Q: What does PET-OMAD-S (machine-learned potential) give for Pt2CdGa3 (space group Pn-3m)?
A: The ΔHf is -0.42 eV per atom.

Q: What does r2SCAN give for a HfZrSe₄(112̄0) slab (space group R3̄m) (9.9-Å-thick slab)?
A: The E_surf is -0.30 J/m².